Q: What does RPBE on rescaled rev-vdW-DF2 geometries give for fluorine interstitial in the subsurface region of NiAl(100) (Al-terminated) (1.5 F atoms/nm², most stable site 2.15 to 4.3 Å deep) (remark: the same calculation in rev-vdW-DF2 missed its lab check on pure metals)?
A: The energy relative to the adsorbed state F* is 5.04 eV.